According to harmonic transition-state theory on rev-vdW-DF2, Ir(Me-amd)(CO)$_2$* -> Ir(CH$_3$NC(CH$_3$)NCH$_2$)(CO)$_2$* + H* on Ir(111) with 5.6×10¹⁴ CO cm⁻² preadsorbed (1.61 nm² cell, Me-amd: N,N'-dimethylacetamidinate) (remark: this method missed its lab check on clean surfaces' barriers; may be too fast, as any rise to the separated fragments isn't counted) has a log10 k$_{fwd}$ (s⁻¹) at 200 °C of 2.9, a log10 k$_{fwd}$ (s⁻¹) at 300 °C of 4.3 and a log10 k$_{fwd}$ (s⁻¹) at 400 °C of 5.4.